DFT results

r2SCAN+rVV10 run on AuClCs2Hg (space group P4/nmm, #129) finished: VB1–VB2 splitting = 0.62 eV
r2SCAN run on CaO3 (space group Aea2, #41) finished: VB1–VB2 splitting = 0.48 eV
r2SCAN run on CdNaO4V (space group Cmcm, #63) finished: VB1–VB2 splitting = 0.15 eV
r2SCAN+rVV10 run on Cl4LiLu (space group P2/c, #13) finished: VB1–VB2 splitting = 0.10 eV
r2SCAN+rVV10 run on C15H17FN2O2 (space group P-1, #2) finished: VB1–VB2 splitting = 0.00 eV
r2SCAN run on cubic HfO7V2 (space group Pa-3, #205) finished: VB1–VB2 splitting = 0.00 eV
r2SCAN+rVV10 run on ClHgPo (space group C2/m, #12) finished: VB1–VB2 splitting = 0.93 eV
r2SCAN+rVV10 run on Br6InRb (space group P1, #1) finished: VB1–VB2 splitting = 0.06 eV
r2SCAN run on GeMg4Sn (space group R-3m, #166) finished: VB1–VB2 splitting = 0.00 eV
r2SCAN+rVV10 run on AsBiCaCdSr (space group Cmc2_1, #36) finished: VB1–VB2 splitting = 0.17 eV
r2SCAN run on Y2Pt2S7 (space group Fd-3m) finished: VB1–VB2 splitting = 0.00 eV
r2SCAN run on PtSnSe (space group P213) finished: VB1–VB2 splitting = 0.27 eV
r2SCAN+rVV10 run on C18H8F2S2 (space group P2_1/c, #14) finished: VB1–VB2 splitting = 0.00 eV
r2SCAN+rVV10 run on HgMg3Se4 (space group P-43m, #215) finished: VB1–VB2 splitting = 0.00 eV
r2SCAN run on NaLi2CoH6 (space group P-3m1) finished: VB1–VB2 splitting = 0.00 eV
r2SCAN run on CaCd2F8Sr (space group I-4m2, #119) finished: VB1–VB2 splitting = 0.00 eV
r2SCAN+rVV10 run on Br4Ce (space group P2/c, #13) finished: VB1–VB2 splitting = 0.00 eV
r2SCAN+rVV10 run on C16H15NO5 (space group P2_1, #4) finished: VB1–VB2 splitting = 0.00 eV
r2SCAN run on F3Tl2 (space group C2/m, #12) finished: VB1–VB2 splitting = 0.30 eV
r2SCAN+rVV10 run on AgCd2GaSe2S2 (space group Cm) finished: VB1–VB2 splitting = 0.30 eV
r2SCAN+rVV10 run on AsCsSr (space group Pnma, #62) finished: VB1–VB2 splitting = 0.00 eV
r2SCAN run on La2O6S (space group I-42m, #121) finished: VB1–VB2 splitting = 0.05 eV
r2SCAN+rVV10 run on K4InCl5 (space group C2/m) finished: VB1–VB2 splitting = 1.70 eV
r2SCAN+rVV10 run on LiRb2Se4V (space group Fddd, #70) finished: VB1–VB2 splitting = 0.00 eV